DFT results

Task: estimate the DFT-PBEsol result for fluorite CdF2.
Answer: lattice parameter a 5.396 Å, crystallographic density Dx 6.358 g/cm3, ⟨dNN⟩ 2.337 Å and mean interatomic distance between cadmium and its 8 nearest neighbouring atoms 2.337 Å
As measured, it has a = 5.39 Å (cF12) and a density of 6.39 g/cm³.

Q: What does DFT-r2SCAN give for Na3As-type Li3P?
A: The conduction-band effective mass is 0.31 m0.